crystal  symmetry  system  method  remark  result
YBO2Se  Cmc21  substitutional Si impurity at the B site  DD-RSH-CAM  -  transition level ε(0/+) measured from the VBM 2.13 eV; transition level ε(0/+) measured down from the CBM 2.18 eV; transition level ε(-/0) measured from the VBM 2.40 eV; transition level ε(-/0) measured down from the CBM 1.91 eV
SrOsO3  Pnma  (010) surface, ending in half a plane of Os over O  DFT (r2SCAN)  -  direction-averaged surface stress (tensile positive) -0.3 N/m
4H-silicon carbide  -  O–O complex (O_i–O_i)  hybrid DFT (HSE06)  O_i–O_i(+2) can rearrange into a lower defect  complex binding energy (energy cost of separating the pair) for p-type limit, EF = Ev 1.46 eV
Sc3Ag4  I4/mmm  (101) surface, ending in half a plane of Sc over Ag and Sc  DFT (r2SCAN)  -  direction-averaged surface stress (tensile positive) 1.2 N/m
strontium disulfide (SrS2)  I4/mcm  (112) surface, top layer S, then Sr2S2  DFT (r2SCAN)  -  direction-averaged surface stress (tensile positive) 0.6 N/m
AgIn2SbTe2  Cmc21  Ag vacancy  hybrid DFT (HSE06)  -  transition level ε(-/0) measured from the VBM 0.07 eV; transition level ε(-/0) measured down from the CBM 0.40 eV
Tl2Cu2Hf3Se8 (thallium copper hafnium selenide)  C2/m  (20-1) surface, top layer Tl, then Se, from the bulk band edges  hybrid DFT (HSE06)  -  valence band maximum below the vacuum level 4.62 eV
C20H20N4O18Tb2  P-1  -  r2SCAN+rVV10  4f levels left out  energy of exfoliation 44.1 meV/Å²; exfoliation energy 46 meV/atom; rigid-layer exfoliation energy 53.3 meV/Å²; IE (monolayer) 4.48 eV
MgPt7Ge2 (magnesium platinum germanide)  I4/mmm  (101) surface, top layer Pt, then Mg  DFT (r2SCAN)  -  E_vac − EF 4.66 eV
Zr-Ta-Ir compound Zr2Ta3Ir  P63/mmc  (10-10) surface, top layer Zr2Ta, then 2 Ta  DFT (r2SCAN)  -  E_vac − EF 3.88 eV
Y-Au compound Y3Au2  P4/mbm  (110) surface, top layer half a layer of Y, then Y  DFT (r2SCAN)  -  surface energy σ 1.19 J/m^2
Bi2Al4O9 (bismuth aluminum oxide)  Pbam  substitutional F impurity at the O site, Wyckoff position 4g (0.14, 0.07, 0)  r2SCAN with HSE06 band edges  further charges may be stable  unpaired electron number in the q = +1 state 0.00; unpaired electron number in the q = 0 state 1